Computed values

When H atom elimination from SiH₂F upon gas-phase electron capture to leave the SiHF⁻ anion is calculated with CCSD(T)//ωB97X-D3(BJ) (remark: not checked against measurements), the reaction threshold energy from thermochemistry at 0 K is 1.77 eV. When the reaction Rh(acac)(CO)* → Rh(CO)* + acac* on Rh(211) (acac: acetylacetonate) is calculated with optB88-vdW//rev-vdW-DF2 (remark: the same calculation in rev-vdW-DF2 missed its lab check), the activation energy (Ea) relative to the adsorbed reactant state is 0.39 eV. We ran HSE06 on an O vacancy near the interface of amorphous ZrO2 on amorphous Al2O3 (3.1 Å into the amorphous Al2O3 from interface 2, at a site bonded to 3 Al) (remark: one site in one model) and found that its total spin magnetization in charge state +1 is 1 Bohr magnetons, its shortest distance between Al atoms on opposite sides of the vacancy, charge state +1 is 3.12 angstrom and its maximum Hirshfeld spin moment on a single atom (Al), charge state +1 is 0.33 Bohr magnetons. When a Cl atom (in Cl3H3HfO4Ta; bonded to Hf; accepting an H bond from O; one of 3 alike) of the adsorbed product of the step Ta-O-H* + HfCl4 → Ta-O-HfCl3* + HCl (earlier: TaCl5 binds at O-H and loses Cl as HCl, then H2O replaces the grafted group's Cl with OH, releasing HCl (four times)) on α-cristobalite SiO2(101) with 4.9 single silanols per nm² (coverage 0.61 per nm²) is calculated with PBEsol ΔSCF on r2SCAN+rVV10 geometries (remark: its lab check passed, but had no case like this; the product may have lower forms), the Cl 2p3/2 core-electron binding energy (CEBE) from the adsorbate-free substrate's vacuum level on a scale anchored to one measured line is 204.44 eV. When the reactant complex of the gas-phase oxidative addition Ni(PF3)3 + H2O → NiH(OH)(PF3)3 (singlet) is calculated with ωB97X-D3(BJ), the entropy relative to the separated reactants at 298 K and 1 bar is -131.2 J/(mol K) and the net charge of the first reactant fragment from Hirshfeld population analysis is -0.20 e. When wurtzite GaN with Lu on 33.3% of the cation sites (stress-free, one quasi-random Ga32Lu16N48 cell, lowest unconstrained path found for polarization reversal in 48 formula units) is calculated with r2SCAN (remark: not checked against measurements), the energy barrier to polarisation reversal, ΔEb is 68.6 meV per formula unit. We ran ωB97M(2) with measured sublimation enthalpies on the reaction MoCp(CO)2(NO)(g) + 11 N2O(g) → Mo(s) + 7 CO2(g) + 5/2 H2(g) + 23/2 N2(g) (remark: the same calculation in ωB97M-V missed its lab check) and found that its reaction enthalpy at 298 K is -35.30 eV. When the aqueous cleavage of the Si-O bond of Si(OH)3-OC2H5 (a cluster model of deposited SiO2) by HF2⁻ (1 M etchant, 3 more waters treated explicitly, associative channel) is calculated with ωB97M-V/C-PCM//B3LYP-D4 (remark: this method missed its lab check), the activation free energy at 25 °C (largest rise from the reactants or any earlier minimum) is 48.8 kJ mol⁻¹ and the log10 of the Eyring rate constant per bond (s⁻¹) at 25 °C and 1 M etchant is 4.2.